Ru(10-15) with adsorbed cyclo-BBB by rev-vdW-DF2 => shortest bond from adsorbate B to surface Ru 2.06 Å, longest B-B bond length within the adsorbate 1.74 Å
BF3 adsorbed on a bare RuAl(110) slab, non-dissociative adsorption, θ = 1.00 nm⁻² by r2SCAN+rVV10 => shortest bond from adsorbate B to surface Ru 2.43 Å, shortest bond from adsorbate F to surface Ru 2.41 Å, shortest bond from adsorbate F to surface Al 2.10 Å, largest change in B-F bond length on adsorption 0.127 Å